- BaSnHf2O6 (Pmm2): mBJ calculated band gap 3.96 eV
- Cs3AlF6 (I4/mmm): G0W0+BSE exciton binding energy (lowest direct state) 1.160 eV, refractive index n at 589 nm with electron-hole interaction 1.476
- Ta2Ni3PdAu2 (Ibam), Ibam order with 25% unlike pairs: DFT (PBEsol) N(E) within ~0.4 eV of EF 0.698 states/eV per atom, energy relative to the C222 ordering -28.66 meV atom⁻¹
- C20H8S2 (P21/c), at 3 GPa: HSE06+D3(BJ) calculated band gap 2.52 eV